First-principles data

Within DFT (r2SCAN), WB$_6$ (space group Pm-3m, cubic) is found to have a largest atomic moment of 2.89 μB, a magnetisation of 0.60 T, a size of the spin polarisation at Fermi level of 64 % and a lead of parallel spins over the best other order of 8 meV per magnetic atom.